Calculated properties

We ran PBEsol+D3 on InGaAl8As4Sb6 (Pm, No. 6) (remark: doubtful: the gap is so narrow that the bands may be crossed or inverted) and found that its calculated band gap is 0.0 eV. We ran HSE on In2BSb3 (I-4m2, No. 119) and found that its calculated band gap is 0.0 eV.